Calculated properties

| Formula | Space group | Case | Functional | Remark | Result |
|---|---|---|---|---|---|
| škáchaite (CaCoC2O6) | - | Va_Co[0], 40-site supercell | r2SCAN | - | mean radial displacement of the defect's first coordination shell (positive outward) 0.196 Å; greatest distance moved by any host atom 0.300 Å |
| BaPdZnAl | #160 | Pd_Zn[0], 32-site supercell | PBEsol | - | electronic DOS in a window of about ±0.4 eV centered on the Fermi energy 0.674 states/eV per atom |
| SrPtAl2 | #166 | - | HSE06 | - | electronic DOS in a window of about ±0.2 eV centered on the Fermi energy 0.605 states/eV per atom; average Fermi velocity 4.564 10⁵ m/s |
| paramontroseite VO2 | Pnma | Ca substituting for V, 1 in 8 | r2SCAN | - | electronic DOS in a window of about ±0.4 eV centered on the Fermi energy 0.255 states/eV per atom; electron spin polarization in an energy window around E_F 90.29 %; total magnetization of the cell 5 μB; maximum spin magnetic moment on a single atom 1.173 μB |
| (0001)-oriented Pd3In surface | #194 | 11.3 Å thick film | HSE06 | doubtful | electronic DOS in a window of about ±0.2 eV centered on the Fermi energy 0.286 states/eV per atom |
| ordered Ga0.875Al0.125As | #8 | Va_As[0] (site 8 of 8), 48-atom cell, μ_i = μ_i(pure element) | WC | doubtful: it includes the strain energy of another functional's geometry | defect formation enthalpy ΔH_f 3.00 eV |
| ordered GaTe0.5S0.5 | #164 | sheet, 2 monolayers | TM | - | orientationally averaged effective hole mass (harmonic average) 0.183 m0 |
| (101)-oriented Cd2GeSe4 surface | #121 | 21.0 Å thick film | r2SCAN | - | E_vac − E_VBM 6.10 eV |
| (110)-oriented Pt4Ni5 surface | #12 | 13.3 Å thick film | SevenNet-l3i5 (machine-learned potential) | - | specific surface energy 2.14 J m-2 |
| VSn2Se6 | #148 | sheet, 2 monolayers | rVV10 | not the ground state; doubtful: the cells may differ in a second way, such as a distortion that only some of them made, so their differences needn't come from the stated change | cleavage energy E_cl 0.36 J m-2 |
| In2Ga4AlSb7 | #44 | - | LDA | - | calculated energy separation between the highest filled and lowest empty states 0.000 eV |
| (0001)-oriented Cs2TaBr6 surface | #164 | 6.3 Å thick film | MS0 | - | specific surface energy 0.04 J m-2 |